Calculations on Li2TaNbS6 (space group R3) with PBE yield an electron effective mass of 0.85 electron masses.